Simulation summary

formula  system  theory  remark  result
subsurface interstitial H under the Si-terminated C49-TiSi2(021) surface  axes a < c < b, the most weakly bound atom of an adsorbed layer of 9.8 H atoms/nm² (8 per cell), with the others left on the surface, most stable site 2.37 to 4.73 Å deep  rev-vdW-DF2  the real surface would probably be partly covered by its own adatoms; metastable, as a structure with another adatom moved lies lower  largest displacement of a host atom (in the cell, from all its H atoms together) 0.50 Å; strain energy of the host lattice (in the cell, from all its H atoms together) 1.13 eV
TS for N penetration into the Al/Rh-terminated RhAl(110) surface  1.3 N atoms per nm², between the lowest-energy surface and subsurface (depth ≤ 2.15 Å) sites  rev-vdW-DF2  -  largest displacement of a host atom 0.65 Å; strain energy of the host lattice 1.26 eV
subsurface O interstitial in Ir(100)  1.7 O nm⁻², minimum-energy site for 2.15 Å ≤ depth ≤ 4.3 Å  rev-vdW-DF2  the real surface reconstructs, unlike this one  largest displacement of a host atom 0.38 Å; strain energy of the host lattice 2.38 eV
F adatom on Cu(100)  adsorbate density 10.2 F nm⁻² (6/cell), lowest-energy position of the weakest-bound atom, remaining adsorbates on the surface  rev-vdW-DF2  -  largest displacement of a host atom (in the cell, from all its F atoms together) 0.09 Å; strain energy of the host lattice (in the cell, from all its F atoms together) 0.09 eV
atomic fluorine on the stepped (321) surface of molybdenum  adsorbate density 10.8 F nm⁻² (6/cell), lowest-energy position of the weakest-bound atom, remaining adsorbates on the surface  rev-vdW-DF2  -  largest displacement of a host atom (in the cell, from all its F atoms together) 0.18 Å; strain energy of the host lattice (in the cell, from all its F atoms together) 0.66 eV
subsurface O interstitial in W(100)  1.2 O nm⁻², minimum-energy site for 2.15 Å ≤ depth ≤ 4.3 Å  rev-vdW-DF2  -  largest displacement of a host atom 0.42 Å; strain energy of the host lattice 1.77 eV
atomic fluorine adsorbed on the silicon-terminated (021) surface of ZrSi2  axes c < a < b, the most weakly bound atom of an adsorbed layer of 9.8 F atoms/nm² (6 per cell), with the others left on the surface, most stable site  rev-vdW-DF2  -  largest displacement of a host atom (in the cell, from all its F atoms together) 0.62 Å; strain energy of the host lattice (in the cell, from all its F atoms together) 2.37 eV
atomic B on the Co/Si-terminated CoSi2(110) surface  1.2 B atoms/nm², most stable site  rev-vdW-DF2  -  largest displacement of a host atom 0.36 Å; strain energy of the host lattice 0.42 eV